Calculated properties

## amorphous InGaZnO4 with a low mass density of 5.24 g cm⁻³, In atom (bonded to 5 O at 2.05 to 2.64 Å), undefected host, quenched structure no. 4
HSE06 on r2SCAN geometries results
remark: such values missed their lab check, which had only other elements; a learned potential made the glass; the sign means little, as η is near 1
indium-115 quadrupolar coupling C_Q: -230 MHz

## a-InZnO (In:Zn = 1:2), Zn atom (bonded to 4 O; 3.07 Å from the defect) at interstitial H (charge +1; as a hydroxyl; nearest metals Zn at 2.5 Å, Zn at 2.5 Å, In at 2.7 Å, In at 2.9 Å and Zn at 3.1 Å)
DFT (r2SCAN) results
remark: not checked against measurements; a learned potential made the glass; includes a lasting rearrangement of the glass; without the cell's charged background, about 0.2 eV higher per unit of positive charge; with the core hole its sign may differ
initial-state zinc 1s core-electron binding energy minus its mean value in the film without defects: 0.38 eV
initial-state Zn 1s core-level shift (CLS) from the same atom's binding energy in the pristine structure: 0.20 eV

## pristine m-HfO2(001), ordered monolayer of the phosphonic acid C4H11O3P (R-PO(OH)2 → RPO3H* + H*, R = butyl, H* on a surface anion)
optB88-vdW on rev-vdW-DF2 geometries results
remark: not checked against measurements; a small difference, which magnifies errors; at one density or more, includes a rearrangement of the surface; at one density or more, protons moved, so the layer isn't quite the equation's product
energy change per molecule added on taking the packing density from 2.53 to 3.79 per nm² (negative if energy is released): -3.3 eV

## gaseous Ta(O)Me3⁺, doublet, cation of: trimethyloxotantalum
ωB97X-D3(BJ) results
lowest spin population on any one methyl ligand from Hirshfeld analysis: 0.02
highest Hirshfeld spin population among the methyl ligands: 0.75

## dissociation of Al(acac)I2* into AlI2* and acac* on Al/Co-terminated CoAl(110), acac: acetylacetonate
RPBE//rev-vdW-DF2 results
remark: an adsorbate has partly split; the program warned about an electronic state; the barrier may be far too high, as the path may not begin at the reactant's lowest pose
forward activation barrier from the adsorbed reactant: 2.39 eV

## gas-phase reaction SiCl3(NEt2) → SiCl3 + NEt2
PBE0-D3(BJ) results
remark: not checked against measurements
bond dissociation enthalpy, ΔH_298: 383.0 kJ mol⁻¹
molar reaction entropy Δ_rS_m at 298 K and 1 bar: 191 J/(mol K)

## pair of bare Cu(111) and, as its reference, amorphous HfO2 with 6.7 OH/nm², initial uptake of methoxo(methyl)bis(methylcyclopentadienyl)hafnium after the inhibitor butylphosphonic acid (100 Pa; a layer with a one-molecule gap in each cell wherever it stays), precursor pressure at the surface 10 Pa
transition-state theory on r2SCAN+rVV10 (no better than guessing on published processes) results
remark: this method missed its lab check on sticking probabilities; first steps on ideal surfaces, not a film's selectivity; one patch of a glass that a learned potential made; this approach missed its lab check on selectivity; uptake on Cu(111) may be too low; uptake on HfO2 is rough
lg of the substrate-to-substrate uptake rate ratio, Cu(111) divided by HfO2, T = 150 °C: -21.1
lg of the substrate-to-substrate uptake rate ratio, Cu(111) divided by HfO2, T = 250 °C: -17.4
lg of the substrate-to-substrate uptake rate ratio, Cu(111) divided by HfO2, T = 350 °C: -14.9

## MoO2Cl2(ads) → MoO2Cl(ads) + Cl(ads) on tetragonal MoSi2(112) (Si termination, Si precoverage 16.9 nm⁻²), slab cell with a surface area of 1.24 nm²
harmonic transition-state theory on RPBE//rev-vdW-DF2 results
remark: the surface itself rearranges; the layer rearranges into a lower form than its reference; the layer has a lower arrangement that the search missed; counts from the reactant's rearranged layer; may be too fast, as any rise to the separated fragments isn't counted
log10 of the rate constant of the forward reaction in s⁻¹ at 200 °C: 9.5
log10 of the rate constant of the forward reaction in s⁻¹ at 300 °C: 10.0
log10 of the rate constant of the forward reaction in s⁻¹ at 400 °C: 10.4

## Rh (#225), free-standing 0.88 nm thick (111) film, 4-atomic-layer film with current flowing along [10-1] at 300 K
DFT (r2SCAN) results
remark: not checked against measurements; its moments are unsure
width-normalized ballistic conductance at ΔE_F = -0.2 eV: 22.9 G₀/nm
width-normalized ballistic conductance at ΔE_F = -0.1 eV: 22.5 G₀/nm
width-normalized ballistic conductance at ΔE_F = +0.1 eV: 20.4 G₀/nm
width-normalized ballistic conductance at ΔE_F = +0.2 eV: 20.1 G₀/nm

## the gas-phase dissociation IrCp(CO)(OH2)⁺ → IrCp(CO)⁺ + H2O
ωB97M-V//ωB97X-D3(BJ) results
remark: not checked against measurements
dissociation energy at 0 K: 1.56 eV

## N2 O1 Si2 (#36), antisite N on the O sublattice (N_O), charge +1, spin 1, about Cs symmetry, nucleus: N with 2 Si at 1.77 Å, part of the defect and with the most spin
hybrid DFT (HSE06) results
remark: HSE06, which gave the structure, may spread the hole too far
l = 1 component of the spin population in the atom's PAW sphere: 1.019 electrons

## Cu(111) (clean surface), reaction [C4H9O3P]H* + Hf(OtBu)4 → [C4H9O3P]Hf(OtBu)3* + tBuOH (Hf(OtBu)4 = tetrakis(tert-butoxo)hafnium) at a full inhibitor layer of butylphosphonic acid (bound by BuPO3H2 → PC4H10O3* + ½ H2; 5.4 per nm²), less one molecule per cell,, in-plane cell area 1.48 nm², pressure of the gas 10 Pa
transition-state theory on rev-vdW-DF2//r2SCAN+rVV10 results
remark: not checked against measurements; a chelated product may be lower; a product has no bond to the surface, and might desorb; the reference layer relaxed to a lower form; the separated products may be too high; with estimated vibrations
E_a,des of the gaseous product at 250 °C (Arrhenius): 0.36 eV
log10 of the desorption rate constant of the gaseous product in s⁻¹ at 250 °C: 10.0

## gas-phase dissociation Mo(NMe2)4 → Mo(NMe2)3 + NMe2
B2GP-PLYP-D3(BJ)//ωB97X-D3(BJ) results
remark: not checked against measurements
bond dissociation energy at 0 K: 3.15 eV

## gas-phase reaction RhCp(vtms)(CO) → RhCp(vtms) + CO, vtms: vinyltrimethylsilane
PBE0-D3(BJ) results
remark: not checked against measurements
bond dissociation enthalpy, ΔH_298: 180.8 kJ mol⁻¹
molar reaction entropy Δ_rS_m at 298 K and 1 bar: 147 J/(mol K)

## first transition state in the aqueous cleavage of the Si-O bond of Si(OH)2F-OH by HF with H3O⁺, 3 further explicit waters, etchant at 1 mol/L, its parts already together, associative path; at this point: Si-F forms and H transfer
ωB97M-V/SMD//B3LYP-D4 results
WBI(Si–O_leaving): 0.77
IAO charge on the central Si atom: 1.98 e
IAO partial charge of the leaving oxygen atom: -0.90 e
Si-F Wiberg bond order (forming bond): 0.19

## isolated neutral Ni–Se atom pair, lowest potential curve found, separated-atom asymptote set to zero
scalar-relativistic MP2 results
remark: not checked against measurements; less sure, as one determinant describes the pair poorly
E_int at R = 1.8 Å: -1.779 eV
E_int at R = 2 Å: -2.793 eV